First-principles data

When the reaction GeH4(g) → GeH3* + H* (dissociative adsorption; GeH3 goes to the Ge atom and H to the Si atom) at the two atoms of one dimer (bare Si and bare Ge) on bare Si(001)-2×1 surface (2.36 nm² cell) is calculated with r²SCAN+rVV10 (remark: not checked against measurements), the adsorption energy before reaction (negative if bound) is -0.53 eV and the reaction energy (from the separated reactants to the product) is -2.10 eV.